crystal & symmetry & system & method & result & lab value \\
\hline
AlIr$_{4}$MnB$_{2}$ & #166 & - & r2SCAN & maximum local magnetic moment 3.76 μB; spontaneous magnetization 0.00 T; magnitude of the spin polarisation of the Fermi-level density of states 0.00 %; energy of the lowest non-ferromagnetic order relative to the ferromagnetic state -108 meV per magnetic atom & - \\
GeSb$_{4}$Te$_{4}$ & #164 & - & r²SCAN+D4 & density 6.35 g/cm^3; decomposition energy (negative if stable) 25 meV per atom; DOS at E$_{F}$ 0.03 per eV per atom & GeSb4Te4 (trigonal): density 6.507 g/cm³ (calculated from X-ray cell) \\
CdLiNaSiSe$_{4}$ & #7 & - & QSGW with the vertex & bandgap E$_{g}$ (QSGW + vertex) 4.09 eV; minimum direct band gap from QSGW with vertex corrections 4.23 eV & - \\
Sc6Ge & P21 & no spin & r2SCAN & density 3.50 g/cm^3; E$_{coh}$ 4.28 eV per atom; DOS at E$_{F}$ 1.209 per eV per atom & - \\
VMgBaF$_{6}$ & #60 & - & r²SCAN+U & computed bandgap energy 3.04 eV & - \\
Mg$_{9}$N$_{2}$Te$_{6}$ & #225 & - & r²SCAN+rVV10 & average volume per atom 25.1 Å³ per atom & - \\
SrRuO5 & P21/c & - & r2SCAN & average volume per atom 15.1 Å³ per atom & - \\
antiperovskite MgCo3C & Pm-3m & - & r2SCAN & density 6.62 g/cm^3; decomposition energy (negative if stable) 53 meV per atom; E$_{coh}$ 4.65 eV per atom; DOS at E$_{F}$ 0.38 per eV per atom & - \\